{"formula": "K3SeF", "sg": "Pm-3m", "xc": "r2SCAN", "density [g/cm³]": 2.71, "energy above competing phases [meV/atom]": -1, "cohesive energy [eV/atom]": 3.14}
{"formula": "LiGa2Br6Cl", "sg": "P21", "xc": "r2SCAN+rVV10", "density [g/cm³]": 3.30, "energy above competing phases [meV/atom]": 42, "cohesive energy [eV/atom]": 2.91}